formula & space group & system & method & remark & result \\
\hline
3C-SiC & F-43m, No. 216 & Co interstitial (Co$_{\mathrm{i}}$) & DFT-r2SCAN & - & nearest-neighbour Co–Si distance, charge state +3 2.10 Å; nearest-neighbour Co–Si distance, charge state +2 2.09 Å; nearest-neighbour Co–C distance, charge state +1 1.82 Å; nearest-neighbour Co–C distance, charge state -1 2.00 Å \\
TiAl3 & I4/mmm & Hf migration by the vacancy mechanism, on Al's site, paired with a vacancy of Al & PBEsol on r2SCAN geometries & not checked against measurements; an upper bound; activation energies built on it missed their lab check & E$_m$ in the (001) plane 1.62 eV; upper bound on the barrier to 3D long-range migration, E$_m$ 2.23 eV; peak energy of the highest impurity–vacancy exchange step, measured from the most strongly bound impurity–vacancy pair 0.74 eV \\
GaN & - & Fe-on-Ga substitution (FeGa), uncharged, 5 unpaired electrons per defect, mean over crystal directions & r2SCAN + T-matrix and Boltzmann transport & this method missed its lab check; leaves out scattering by the defect's spin or reorientation & phononic thermal conductivity at room temperature with 1 × 10¹⁷ defects per cubic centimeter 240 W/m-K; κ$_{ph}$ (T = 300 K, n$_{def}$ = 1 × 10¹⁸ cm⁻³) 240 W/m-K; κ$_L$ at room temperature with 1 × 10¹⁹ defects/cm³ 238 W/m-K; lattice contribution to the thermal conductivity at room temperature with 1 × 10²⁰ defects per cm³ 217 W/m-K; κ$_{ph}$ (T = 300 K, n$_{def}$ = 1 × 10²¹ cm⁻³) 135 W/m-K \\
attack of H$_3$PO$_4$(aq) that breaks the Si–N bond of Si(NH$_2$)$_2$(OH)-NHSiH$_3$ (a cluster representing silicon nitride) & - & plus 3 explicit H2O, etchant conc. 1 M, proceeding associatively on a path other than the lowest found & ωB97M-V/C-PCM//B3LYP-D4 & this method missed its lab check; ωB97M-V's Si-N barriers are far below those from measured etch rates & Gibbs energy of activation at 25 °C taken as the largest increase from the reactants or any preceding minimum 77.3 kJ mol⁻¹ \\
gas-phase dissociative electron attachment e⁻ + FeCp(CO) → Fe(CO) + Cp⁻ & - & - & ωB97M-V//ωB97X-D3(BJ) & not checked against measurements; a ground state's spin is unsure & 0 K thermochemical limit for the reaction 2.34 eV \\
amorphous indium-zinc oxide (1:5 In:Zn) & - & In atom (neighbours O at 2.09, 2.09, 2.10, 2.19 and 2.51 Å; nearest metal Zn at 3.16 Å; 4.92 Å from the defect) at an O vacancy (charge +1; the missing O was bonded to 2 In and 2 Zn; nearest metals In at 2.0 Å, Zn at 2.1 Å, In at 2.5 Å, Zn at 2.6 Å and Zn at 3.4 Å) & DFT-r2SCAN & a learned potential made the glass; it may ionize in a larger cell; this form is never the stable one in HSE06 & s-orbital spin population in the atom's PAW sphere 0.003 electrons; p-orbital spin population in the atom's PAW sphere 0.001 electrons; l = 2 spin population in the atom's PAW augmentation sphere 0.000 electrons \\
amorphous multicomponent oxide with In, Ga and Zn cations in a mole ratio of 2:2:1 & - & O atom (bonded to 3 In and 1 Ga at 1.92 to 2.37 Å), quenched, defect-free, sample ID 4 & HSE06 on r2SCAN geometries & such values missed their lab check; a learned potential made the glass & ¹⁷O NMR quadrupolar coupling parameter C_Q 2.91 MHz \\
Mo & Im-3m, No. 229 & free-standing (100) slab, 3.94 nm thick,, 25 monolayers & DFT-r2SCAN & - & relaxed interlayer spacing d_1,2 (layers numbered from the top) 1.369 Å; relaxed interlayer spacing d_2,3 (layers numbered from the top) 1.645 Å; relaxed interlayer spacing d_3,4 (layers numbered from the top) 1.536 Å \\
carbon impurity at the (11-21)[1-100] symmetric tilt boundary in hexagonal close-packed ruthenium & - & solute at the most compressed Ru site of the GB, 1 atom per 0.84 nm² & DFT-r2SCAN & this method missed its lab check; the solute relaxes over 1 Å off that site & impurity segregation energy, bulk Ru interstitial site as zero (negative = exothermic segregation) 1.51 eV \\
the reaction SiClI3* → SiI3* + Cl* on Si-terminated C54-TiSi2(111) & - & - & harmonic transition-state theory on RPBE//rev-vdW-DF2 & only an estimate, as no saddle converged & common logarithm of the rate constant of the back reaction in s⁻¹ per site, at 300 °C and unit coverages 2.1; log10 of the reactive sticking coefficient at 300 °C -12.6 \\
amorphous Si$_3$N$_4$ with 4.3×10¹⁴ cm⁻² NH$_2$ and 4.3×10¹⁴ cm⁻² NH & - & Mo(CO)6 adsorbed on a full inhibitor layer of 2,2,6,6-tetramethyl-3,5-heptanedione (enol) (bound by Hthd + NH2* → C11H19O2* + NH3; 1.7 per nm²), lateral cell area 1.16 nm², under 10 Pa of gas & transition-state theory on optB88-vdW//r2SCAN+rVV10 & not checked against measurements; one patch of a glass that a learned potential made; the slab has a lower form; with estimated vibrations & lg θ$_{eq}$ for molecular adsorption at 250 °C, with no reactions considered -7.6 \\
H⁻ + SiH(SiH$_3$)$_2$⁺ ion-pair channel of gas-phase Si$_3$H$_8$ under electron impact & - & - & CCSD(T)//ωB97X-D3(BJ) & not checked against measurements & 0 K thermochemical limit for the reaction 10.33 eV \\
F$_2$/Cu(111), clean surface & - & coverage 1.14 per nm², reacted: split into 2 × F (on Cu), 1 F-F bond opened & rev-vdW-DF2 & the same calculation in r2SCAN+rVV10 missed its lab check & reactive adsorption energy from the gas (negative if exothermic) -5.75 eV \\
an isolated pair of neutral He and Al atoms & - & lowest electronic state found, head-on collision, by centre-of-mass energy & scalar-relativistic Hartree-Fock & not checked against measurements & minimum interatomic separation R$_{min}$ in a collision at 1000 eV 0.1589 Å; minimum interatomic separation R$_{min}$ in a collision at 3000 eV 0.0784 Å \\
HfO$_2$ (polar orthorhombic, No. 29) doped with La and Nb on 6.25% and 6.25% of the cation sites respectively & - & biaxially strained (-2%) (001) film, one Hf$_{28}$La$_2$Nb$_2$O$_{64}$ special quasi-random supercell, monodomain state, direction 1 the long axis and direction 3 the polar axis, with P measured from fluorite & r2SCAN+rVV10 & - & clamped-ion piezoelectric coefficient e33 0.67 C/m2; piezoelectric tensor component e33, internal-displacement contribution -1.66 C/m2; C33 (clamped-ion) 460 GPa \\
NH$_3$-mediated hydrolytic cleavage of the Si–Si bond of the silicon model cluster SiH$_2$(SiH$_3$)-SiH$_3$ in water & - & plus 3 explicit H2O, etchant conc. 1 M, proceeding associatively & ωB97M-V/C-PCM//B3LYP-D4 & this method missed its lab check & Gibbs free energy of the product complex relative to the separated reactants at 25 °C -33.3 kJ mol⁻¹ \\
AlB2-type MgB$_2$ & P6/mmm, No. 191 & - & RPBE & not checked against measurements & specific Sharvin conductance, (0001) plane 0.680 ×10¹⁵ S/m²; specific Sharvin conductance, (10-10) plane 0.834 ×10¹⁵ S/m²; specific Sharvin conductance, (11-20) plane 0.834 ×10¹⁵ S/m²; specific Sharvin conductance, (10-11) plane 0.799 ×10¹⁵ S/m²; mean ballistic G/A, averaged over all planes 0.803 ×10¹⁵ S/m² \\
h-BN-like AlN with 8.33% B substitution on the cation sublattice, layers constrained to be planar & - & on a wurtzite-phase (0001) template at +2% epitaxial strain, single quasirandom Al$_{44}$B$_4$N$_{48}$ supercell & r2SCAN+rVV10 & - & volume/cation 18.71 Å^3; axial ratio 1.419; average in-plane stress (positive = tensile, negative = compressive) -13.4 GPa \\
amorphous HfF$_4$ & - & reaction Hf* + 4 F* + NH3(g) → Hf vacancy + HfF4(NH3)(g) at a top Hf atom (originally bonded to 6 F), 1.39 nm^2 surface supercell & ωB97M-V//r2SCAN+rVV10 & not checked against measurements; one site of one small amorphous model & overall reaction energy per atom removed 1.94 eV \\
SiGe (space group F-43m) doped with Ga to 1.5×10²¹ cm⁻³ (6.25% substitution of Si) & - & ordered alloy, neutral dopants in a periodic supercell, undoped r2SCAN lattice parameters, without SOC & TASK on r2SCAN geometries & not checked against measurements & rms hole–defect scattering matrix element of the dopant multiplied by supercell volume Ω, for q = 0.80 Å⁻¹ at 0.36 eV from the valence band maximum 100 eV Å³ \\
3C-SiC (F-43m) with In on 6.25% of the Si sites (3.0×10²¹ cm⁻³) & - & periodic array of neutral dopants, at the undoped r2SCAN lattice, no spin-orbit coupling & HSE06 on r2SCAN geometries & not checked against measurements & calculated bandgap of the undoped material 2.223 eV \\
IrSi & Pnma, No. 62 & exactly stoichiometric & r2SCAN + transition-state theory with r2SCAN vibrations & this method missed its lab check on diffusion in compounds; the perfect crystal would probably distort at 0 K; a lower path may exist; the crystal distorts easily, so it may depend on the cell; may not be converged with the cell's size & activation energy for net-transport (non-tracer) diffusion of whole formula units along the c axis at 300 °C 4.15 eV; log10 of the mass-transport (not tracer) diffusion coefficient of whole formula units in cm²/s at 100 °C along the c axis -58.2; log10 of the mass-transport (not tracer) diffusion coefficient of whole formula units in cm²/s at 300 °C along the c axis -38.6; log10 of the mass-transport (not tracer) diffusion coefficient of whole formula units in cm²/s at 400 °C along the c axis -33.2; frequency factor D$_0$ for net mass transport of complete formula units along [001], not tracer diffusion 0.008 cm²/s; activation volume of the effective mass-transport diffusion coefficient of complete formula units, non-tracer, ∥ c 0.62 atomic volumes \\
fluorinated α-phase Al$_2$O$_3$(0001) with 10.2 F per square nanometre & - & reaction Al* + 3 F* + 2 SiI4(g) → Al vacancy + AlFI2(g) + 2 SiFI3(g) at a top Al atom (originally bonded to 3 F and 3 O), rebuilt surface structure, A$_{cell}$ = 1.37 nm² & HSE06-D3(BJ)//r2SCAN+rVV10 & r2SCAN+rVV10 missed its lab check on which materials etch; the starting site has a lower form; the surface has many rebuilt forms, and lower ones may exist & overall reaction energy per atom removed 4.20 eV \\
gas-phase reaction GaMe2(OiPr) + NH3 → GaMe2(NH2) + iPrOH & - & - & ωB97M(2)//PBE0-D3(BJ) & not checked against measurements; the saddle lies below the separated products; the reactants first form a complex; the barrier from the reactants' complex may be much higher & single-step enthalpy barrier at 298 K from separated reactants -15.7 kJ mol⁻¹ \\